compound  case  theory  remark  result
tetragonal (P42/nmc) HfO2 with Sc on 6.25% of the cation sites and compensating vacancies on 1.56% of the O sites  clamped to the polar phase's (111) plane at +1% biaxial strain, in its own lowest orientation, one quasi-random Hf30Sc2O63 cell  r2SCAN+rVV10  the tetragonal cell is distorted, and is tetragonal only on average  mean Born dynamical charge of Sc 3.87 e; mean Born dynamical charge of Hf 5.19 e; mean Born dynamical charge of O -2.59 e
Hf0.75Zr0.25O2 (polar orthorhombic Pca2₁) doped with Sc on 6.25% of the cation sublattice and charge-balanced by vacancies on 1.56% of O sites  fully relaxed, single Hf23Zr7Sc2O63 SQS  r2SCAN+rVV10  -  mean Born dynamical charge of Sc 3.91 e; mean Born dynamical charge of Hf 5.19 e; mean Born dynamical charge of Zr 5.30 e; mean Born dynamical charge of O -2.61 e
orthorhombic Pca2_1 ZrO2:Sc (6.25% of cation sites) with compensating vacancies on 1.56% and additional uncompensated vacancies on 3.12% of the O sites  fully relaxed, single Zr30Sc2O61 SQS  r2SCAN+rVV10  -  mean Born dynamical charge of Sc 4.08 e; mean Born dynamical charge of Zr 5.25 e; mean Born dynamical charge of O -2.71 e